{"compound": "amorphous SiO₂ surface bearing 4.1 OH groups per nm²", "system": "reaction C6H15OSi* + H* → C6H16OSi at a full inhibitor layer of butyl(dimethylamino)dimethylsilane (bound by SiMe2(nBu)(NMe2) + H* → SiC6H15* + C2H7N; 2.1 per nm²), 1.45 nm² cell", "method": "ωB97M-V//r²SCAN+rVV10", "remark": "r2SCAN+rVV10 missed its lab check on layers' densities and losses; one patch of a glass that a learned potential made; the slab has a lower form", "reaction energy excluding product desorption [eV]": 2.03, "reaction energy to the separated products [eV]": 3.10, "product desorption energy [eV]": 1.07}
{"compound": "the reaction O2* → 2 O* on Ir(111) precovered with 3.1 acac per nm²", "system": "1.61 nm² cell, acac: acetylacetonate", "method": "optB88-vdW//rev-vdW-DF2", "remark": "not checked against measurements; the layer rearranges into a lower form than its reference; an adsorbed state may be short-lived; the layer has a lower arrangement that the search missed; the search may have missed a lower arrangement of the layer", "reaction energy with each species adsorbed separately [eV]": -2.23}
{"compound": "the reaction SiI* + H* → HI* + Si* on Si-terminated ZrSi2(021) (axes c < a < b)", "method": "r²SCAN+rVV10//rev-vdW-DF2", "remark": "not checked against measurements", "reaction energy with each species adsorbed separately [eV]": 1.61}
{"compound": "clean Ru(0001)", "system": "reaction Ru(EtCp)2 → Ru(EtCp)* + EtCp* (Ru(EtCp)2 = bis(ethylcyclopentadienyl)ruthenium), 1.01 nm² cell", "method": "optB88-vdW//r²SCAN+rVV10", "remark": "not checked against measurements", "ΔE_r for forming the adsorbed products from the non-interacting reactants [eV]": -3.44}
{"compound": "amorphous ZrO2", "system": "reaction Zr-O + HCl → Zr-Cl + H-O of one molecule with one Zr-O bond, at one 2.05 Å bond picked as typical, with the attacked Zr bonded to 7 O, and the leaving O to 3 Zr at angles of 98° and 140° to the bond", "method": "r²SCAN+rVV10", "remark": "this method missed its lab check on reaction energies; a learned potential made the glass; other bonds change too; the search is unsure in glasses with a metal; the molecule falls apart with no barrier; the attacked bond doesn't fully break; includes a lasting rearrangement of the glass", "reaction energy relative to the gas-phase molecule and the pristine glass (negative = exothermic) [eV]": 1.24}
{"compound": "the reaction PF2O* → PF2* + O* on Rh(111)", "method": "r²SCAN+rVV10//rev-vdW-DF2", "remark": "not checked against measurements; the slab's lower magnetic state isn't used", "reaction energy with each species adsorbed separately [eV]": 0.28}
{"compound": "amorphous Al2O3 with 7.2 OH per nm²", "system": "reaction Mo(CO)6 → Mo(CO)5* + CO at a full inhibitor layer of (dimethylamino)trimethylsilane (bound by SiMe3(NMe2) + H* → SiC3H9* + C2H7N; 2.7 per nm²), 1.11 nm² cell", "method": "r²SCAN+rVV10", "remark": "not checked against measurements; one patch of a glass that a learned potential made; the separated products may be too high; the slab has a lower form", "overall energy change of reaction from isolated reactants to isolated products [eV]": 1.48}
{"compound": "the reaction MoO2Cl* → MoO2* + Cl* on Mo/N-terminated β-Mo2N(001)", "method": "rev-vdW-DF2", "remark": "this method puts whole depositions too far uphill", "reaction energy with each species adsorbed separately [eV]": -0.36}
{"compound": "the reaction HF* → F* + H* on Cu(111)", "method": "RPBE//rev-vdW-DF2", "remark": "not checked against measurements", "reaction energy with each species adsorbed separately [eV]": 0.12}
{"compound": "CH₃CCHC(CH₃)O* dissociation into CH₃C(CH)O* and CH₃C* on the Al/Co-terminated CoAl(110) surface", "method": "optB88-vdW//rev-vdW-DF2", "remark": "not checked against measurements", "reaction energy with each species adsorbed separately [eV]": -0.56}
{"compound": "reaction HCl* + O* → OH* + Cl* on Al-terminated γ-TiAl(110)", "method": "r²SCAN+rVV10//rev-vdW-DF2", "remark": "not checked against measurements; the slab's lower magnetic state isn't used", "reaction energy with each species adsorbed separately [eV]": -0.35}
{"compound": "TiN(100) (clean surface)", "system": "reaction iPrOH → C3H7O* + H* (by C-H scission, with the H going to the surface's N; iPrOH = isopropanol), 1.16 nm² cell", "method": "RPBE//r²SCAN+rVV10", "remark": "not checked against measurements; its electronic state is in doubt", "ΔE_r for forming the adsorbed products from the non-interacting reactants [eV]": 1.35}
{"compound": "fragmentation of surface-bound CHCCCHC into surface-bound CHCC and CHC on the Si-terminated (021) plane of C49-type TiSi₂ (a shortest, b longest)", "method": "rev-vdW-DF2", "remark": "not checked against measurements; the surface itself rearranges", "reaction energy with each species adsorbed separately [eV]": 0.20}
{"compound": "CHNH dissociation into CH and NH on the Ni-terminated (100) surface of δ-Ni₂Si (lattice axes b < a < c)", "method": "r²SCAN+rVV10//rev-vdW-DF2", "remark": "not checked against measurements", "reaction energy with each species adsorbed separately [eV]": 0.35}
{"compound": "amorphous Si3N4 with 4.3 NH2 and 4.3 NH per nm²", "system": "reaction WCl5 → WCl5* (in which the surface's Si-N bond parts), 1.16 nm² cell", "method": "optB88-vdW//r²SCAN+rVV10", "remark": "not checked against measurements; its edge-sharing tetrahedra may be unusually reactive; one patch of a glass that a learned potential made; the slab has a lower form", "ΔE_r for forming the adsorbed products from the non-interacting reactants [eV]": -1.67}
{"compound": "amorphous HfO2 with 6.7 OH per nm²", "system": "reaction O-H* + Hf(NMe2)4 → O-Hf(NMe2)3* + HNMe2 (Hf(NMe2)4 = tetrakis(dimethylamido)hafnium) at a full inhibitor layer of butylamine (bound by BuNH2 + OH* → C4H10N* + H2O; 4.2 per nm²), less one molecule per cell,, 1.19 nm² cell", "method": "optB88-vdW//r²SCAN+rVV10", "remark": "not checked against measurements; one patch of a glass that a learned potential made; the separated products may be too high", "overall energy change of reaction from isolated reactants to isolated products [eV]": -1.03}
{"compound": "dissociation of adsorbed SiH₂OH into adsorbed SiH₂ and OH on the Si-terminated (112) surface of tetragonal MoSi₂", "method": "RPBE//rev-vdW-DF2", "remark": "not checked against measurements", "reaction energy with each species adsorbed separately [eV]": -0.48}
{"compound": "otherwise H-covered Ge(001) with a (2×1) reconstruction", "system": "reaction Cl* + H* → HCl(g) (recombinative desorption; both atoms leave one Ge atom) with both atoms from the first of two neighbouring top atoms that aren't dimerised (GeH-Cl and GeH-H), 2.56 nm² cell", "method": "r²SCAN+rVV10", "remark": "not checked against measurements", "reaction energy to the separated products [eV]": 1.50, "pre-desorption reaction energy (to adsorbed products) [eV]": 1.29, "E_des of the gaseous product [eV]": 0.21}
{"compound": "reaction OH* → H* + O* on N-terminated ε-TaN(10-11)", "method": "rev-vdW-DF2", "remark": "not checked against measurements", "reaction energy with each species adsorbed separately [eV]": -1.10}
{"compound": "bare W(110)", "system": "reaction [CH3S]* + MoCl5 → Cl* + [CH3S]MoCl4* at a full inhibitor layer of methanethiol (bound by MeSH → CH3S* + ½ H2; 8.1 per nm²), 1.48 nm² cell", "method": "rev-vdW-DF2//r²SCAN+rVV10", "remark": "not checked against measurements; a product has no bond to the surface, and might desorb", "ΔE_r for forming the adsorbed products from the non-interacting reactants [eV]": -1.62, "overall energy change of reaction from isolated reactants to isolated products [eV]": -0.01}
{"compound": "Ti(CH₃C(CH₂)CH₃)Cl₃* → TiCl₃* + CH₃C(CH₂)CH₃* on the Al-terminated Al₃Ti(110) surface", "method": "optB88-vdW//rev-vdW-DF2", "remark": "this method puts whole depositions too far uphill", "reaction energy with each species adsorbed separately [eV]": 0.18}
{"compound": "dissociation of adsorbed AlCl into adsorbed Al and adsorbed Cl on Al/Rh-terminated RhAl(110)", "method": "optB88-vdW//rev-vdW-DF2", "remark": "this method puts whole depositions too far uphill", "reaction energy with each species adsorbed separately [eV]": 0.82}
{"compound": "fluorinated (111) surface of bixbyite Y₂O₃ bearing 3.1 bridging fluorine atoms per square nanometer", "system": "etch step HBr(g) → Br (on 3 Y) + H (on 1 O) (HBr splitting its H-Br bond, starting over Y and O), 1.94 nm² cell", "method": "RPBE//r²SCAN+rVV10", "remark": "not checked against measurements", "relative energy of the product (separated reactants = 0) [eV]": -2.08}
{"compound": "AlH(N(CH₃)₃)(a) → AlH(a) + N(CH₃)₃(a) on mixed Al/Sc-terminated Al₃Sc (111)", "method": "r²SCAN+rVV10//rev-vdW-DF2", "remark": "this method puts whole depositions too far uphill", "reaction energy with each species adsorbed separately [eV]": -0.01}